First-principles data

Within ωB97X-D3(BJ), the transition state for conversion of WOCl₃I and HI into WOCl₂I₂ and HCl by homogeneous vapor-phase protonolysis (singlet-state reaction) is found to have a W-Cl distance (breaking bond) of 2.55 Å, an order of the breaking tungsten-chlorine bond from Mayer analysis of 0.68, a H-I distance (breaking bond) of 1.71 Å, an order of the breaking hydrogen-iodine bond from Mayer analysis of 0.73, a W-I distance (forming bond) of 2.93 Å and a Mayer bond order of the forming W-I bond of 0.50.